## InGaZnO4 (P2/m), N on O's site next to a vacancy of In, Ga and Zn ordered in rows, charge -1, spin 1/2, on the In site with 6 O at a mean 2.19 Å and the O site with 1 Ga and 3 In at a mean 2.15 Å, about C1 symmetry, nucleus: Zn with 4 O at 1.93 to 2.10 Å, 2.92 Å from the atom with the most spin
PBEsol on HSE06 geometries results
remark: this charge is never the stable one; the isotropic part lacks core polarization
isotropic ⁶⁷Zn hyperfine coupling a: -1.35 MHz
axial ⁶⁷Zn hyperfine coupling b (A∥ = a + 2b): 0.46 MHz

## GeO2 on Ge(001), O atom (bonded to 1 H at 0.99 Å and 2 Ge at 1.88 to 1.90 Å; bonded to the added H; 4.8 Å into the amorphous GeO2 from the interface) at interstitial H (charge +1; 3.8 Å into the amorphous GeO2 from the interface) in a stack
HSE06 ΔSCF results
remark: atoms' shifts narrowly missed their lab check; one small model of the interface
core-level O 1s binding-energy shift (relative to the mean line inside the amorphous GeO2 without the defect): 2.84 eV